At the transition-state theory on r²SCAN+rVV10 level, the reaction MoCl5 → MoCl4* + Cl* at a full inhibitor layer of (dimethylamino)trimethylsilane (bound by SiMe3(NMe2) → SiC5H14N* + ½ H2; 2.0 per nm²), less one molecule per cell, on clean (0001) surface of cobalt (lateral cell area 1.47 nm², under 10 Pa of gas) (remark: not checked against measurements; with estimated vibrations) shows an Arrhenius activation energy at 400 °C, relative to the adsorbed state of 0.11 eV, a log10 of the prefactor of the reaction from the adsorbed state in s⁻¹ at 400 °C of 13.2, a log10 of the forward rate constant from the adsorbed state (s⁻¹) at 400 °C of 12.4, a log10 of the backward rate constant (s⁻¹) at 400 °C of 12.6 and a log₁₀ of the forward reaction rate per surface site (s⁻¹) at 400 °C, back reaction ignored of 4.1.
At the transition-state theory on rev-vdW-DF2//r²SCAN+rVV10 level, the reaction [C2F3O2]* + HfCl4 → Cl* + [C2F3O2]HfCl3* at a full inhibitor layer of CF3COOH (bound by CF3COOH → C2O2F3* + ½ H2; 6.3 per nm²) on bare Ru(0001) (1.57 nm² cell, gas at 10 Pa) (remark: not checked against measurements; a higher saddle may lie on the way; from a constrained structure, not a true saddle; with estimated vibrations) shows an Arrhenius activation energy at 250 °C, relative to the adsorbed state of 2.30 eV, a log10 of the forward rate constant from the adsorbed state (s⁻¹) at 250 °C of -10.2, a log10 of the backward rate constant (s⁻¹) at 250 °C of -9.4 and a log10 of the reaction probability at 250 °C of -25.2.
According to transition-state theory on r²SCAN+rVV10, the reaction O-H* + Ru(cymene)(chd) → O-Ru(cymene)(chd·H)* (Ru(cymene)(chd) = (1,3-cyclohexadiene)(p-cymene)ruthenium) on (0001) surface of β-Si3N4 with 6.0 OH and 6.0 NH groups per square nanometre (lateral cell area 1.50 nm², under 10 Pa of gas) (remark: this method missed its lab check on sticking probabilities; a lower path may exist; the slab has a lower form) has an Arrhenius activation energy at 250 °C, relative to the adsorbed state of 1.53 eV, a log10 of the prefactor of the reaction from the adsorbed state in s⁻¹ at 250 °C of 13.1, a log10 of the forward rate constant from the adsorbed state (s⁻¹) at 250 °C of -1.6, a log10 of the backward rate constant (s⁻¹) at 250 °C of 4.8 and a log₁₀ of the forward reaction rate per surface site (s⁻¹) at 250 °C, back reaction ignored of -8.8.
At the transition-state theory on rev-vdW-DF2//r²SCAN+rVV10 level, the reaction Hf(OtBu)4 → C16H35HfO4* + H* (by C-H scission; Hf(OtBu)4 = tetrakis(tert-butoxo)hafnium) at a full inhibitor layer of ethanol (bound by EtOH → C2H5O* + ½ H2; 6.7 per nm²) on clean (110) surface of tungsten (lateral cell area 1.48 nm², under 10 Pa of gas) (remark: not checked against measurements; an unconfirmed saddle; with estimated vibrations) shows an Arrhenius activation energy at 250 °C, relative to the adsorbed state of 2.60 eV, a log10 of the forward rate constant from the adsorbed state (s⁻¹) at 250 °C of -15.3 and a log10 of the reaction probability at 250 °C of -30.6.
According to transition-state theory on rev-vdW-DF2//r²SCAN+rVV10, the reaction O-H* + HfCp2Me2 → O-Hf(C5H5)2Me* + CH4 (HfCp2Me2 = bis(cyclopentadienyl)dimethylhafnium) at a full inhibitor layer of trimethoxy(propyl)silane (bound by Si(nPr)(OMe)3 + H* → SiC5H13O2* + CH4O; 2.8 per nm²), less one molecule per cell, on a-SiO2 slab with 4.1 surface OH per nm² (lateral cell area 1.45 nm², under 10 Pa of gas) (remark: not checked against measurements; one patch of a glass that a learned potential made; the slab has a lower form; with estimated vibrations) has an Arrhenius activation energy at 250 °C, relative to the adsorbed state of 0.95 eV, a log10 of the forward rate constant from the adsorbed state (s⁻¹) at 250 °C of 1.7, a log10 of the backward rate constant (s⁻¹) at 250 °C of -12.2, an Arrhenius-form activation energy for release of the gaseous product from the surface at 250 °C of 0.19 eV, a log10 of the desorption rate constant of the gaseous product in s⁻¹ at 250 °C of 10.7 and a log10 of the reaction probability at 250 °C of -10.3.
At the transition-state theory on optB88-vdW//r²SCAN+rVV10 level, the reaction Ru(tmm)(CO)3 → C7H5O3Ru* + H* (by C-H scission; Ru(tmm)(CO)3 = tricarbonyl(trimethylenemethane)ruthenium) at a full inhibitor layer of butanal (bound by butanal → C4H7O* + ½ H2; 5.9 per nm²) on bare Mo(110) (1.54 nm² cell, gas at 10 Pa) (remark: not checked against measurements; a higher saddle may lie on the way; an unconfirmed saddle; the inhibitors move aside, over an unknown barrier; with estimated vibrations) shows an Arrhenius activation energy at 250 °C, relative to the adsorbed state of 3.19 eV, a log10 of the forward rate constant from the adsorbed state (s⁻¹) at 250 °C of -20.1, a log10 of the backward rate constant (s⁻¹) at 250 °C of 4.0 and a log10 of the reaction probability at 250 °C of -33.1.
According to transition-state theory on optB88-vdW//r²SCAN+rVV10, the reaction RuO4 → RuO4 (which only trades O with the surface, and is left with no bond to it) on amorphous MoO3 with 4.1 × 10¹⁴ OH/cm² (model of Mo native oxide) (lateral cell area 1.46 nm², under 10 Pa of gas) (remark: r2SCAN+rVV10 missed its lab check on sticking probabilities; an upper limit; from a constrained structure, not a true saddle; one patch of a glass that a learned potential made; with estimated vibrations) has an Arrhenius activation energy at 250 °C, relative to the adsorbed state of 1.13 eV, a log10 of the forward rate constant from the adsorbed state (s⁻¹) at 250 °C of 2.3 and a log₁₀ of the forward reaction rate per surface site (s⁻¹) at 250 °C, back reaction ignored of -4.9.
According to transition-state theory on optB88-vdW//r²SCAN+rVV10, the reaction O-[C3H9Si]* + Mo(NtBu)2(NMe2)2 → O-Mo(NtBu)2(NMe2)* + [C3H9Si]NMe2 (Mo(NtBu)2(NMe2)2 = bis(tert-butylimido)bis(dimethylamido)molybdenum) at a full inhibitor layer of (dimethylamino)trimethylsilane (bound by SiMe3(NMe2) + H* → SiC3H9* + C2H7N; 2.7 per nm²) on a-Al2O3 slab with 7.2 surface OH per nm² (lateral cell area 1.11 nm², under 10 Pa of gas) (remark: not checked against measurements; crowded by its periodic images; one patch of a glass that a learned potential made; the slab has a lower form; with estimated vibrations) has an Arrhenius activation energy at 250 °C, relative to the adsorbed state of 2.33 eV and a log10 of the forward rate constant from the adsorbed state (s⁻¹) at 250 °C of -12.3.